Calculated properties

Q: What does r2SCAN give for a vacancy–F defect pair (v_{Si}–F_{i}) in diamond cubic silicon (spin state with total moment 0 μB for defect charge +1 and 1 μB for defect charge 0) (remark: such energies were too low in their lab check)?
A: The vertical emission energy if radiative (electron capture at charge +1) is 0.52 eV, the vertical photoionization energy (electron release from charge 0) is 0.74 eV and the vertical photoionization energy (hole release from charge +1) is 0.25 eV.

Q: What does r2SCAN give for Ag replacing Ga (Ag_{Ga}) in beta-gallium(III) oxide [C2/m] (gallium site having 6 oxygen neighbours, mean distance 2.00 Å, excess of spin-up over spin-down worth 1 μB at charge +1 and 2 μB at charge 0) (remark: such energies were too low in their lab check)?
A: The vertical emission energy if radiative (electron capture at charge +1) is 1.66 eV.